DFT results

We ran TASK on an O vacancy near the interface of amorphous Y2O3 on amorphous SiO2 (4.3 Å into the amorphous SiO2 from interface 1, at a site bonded to 2 Si) (remark: one site in one model; shallow levels aren't counted) and found that its preferred charge state for a Fermi level at the valence band top of amorphous Y2O3 is 2 e and its defect charge state with the Fermi level at the conduction band edge of amorphous Y2O3 is 0.00 e.